crystal & symmetry & functional & shear modulus μ [GPa] & E-modulus [GPa] & observed \\
\hline
Bi12 Br4 La1 Sr15 & I4/mmm & r2SCAN+rVV10 & 11 & 30 & - \\
Hg1 S4 Si1 Sr1 & Pnn2 & r2SCAN+rVV10 & 22 & 56 & - \\
ScCoGa2Al11 & P4mm & DFT (PBEsol) & 51 & 129 & - \\
monoclinic arsenic triselenide & P2$_{1}$/c & r2SCAN+rVV10 & 14 & 33 & As2Se3 (amorphous): shear modulus = 6.87 GPa (glass, listed for glass transition range); As2Se3 (amorphous, glass): Young's modulus = 18.3 GPa \\
Cs2 Ge1 Pb1 & I4$_{1}$cd & r2SCAN meta-GGA & 6 & 16 & - \\
Cu3HfTa3O11 & C2/c & r2SCAN+U & 47 & 129 & - \\
Nb1 W3 & Fm-3m & r2SCAN meta-GGA & 125 & 327 & - \\
Ca1 Mg1 N4 Zn4 & P-3m1 & r2SCAN meta-GGA & 75 & 191 & - \\
Tc1 Te1 V1 & F-43m & r2SCAN+rVV10 & 45 & 123 & - \\
Mg10 Ni9 O21 & P-3c1 & r2SCAN+U & 108 & 268 & - \\
Ga1 O4 Ru1 & P2$_{1}$/c & r2SCAN meta-GGA & 97 & 256 & - \\
Cs1 Rb1 Te3 Zr1 & P2$_{1}$/c & r2SCAN meta-GGA & 6 & 17 & - \\
NaAg5Si3O9 & P21/c & r2SCAN meta-GGA & 14 & 37 & - \\
Br1 Cl2 Rb1 Zn1 & Pnma & r2SCAN+rVV10 & 6 & 17 & - \\
Ag2 Se4 Si1 Sr1 & Ama2 & r2SCAN meta-GGA & 16 & 43 & - \\
Cu1 Fe1 O6 Tm2 & P2$_{1}$/c & r2SCAN+U & 64 & 172 & - \\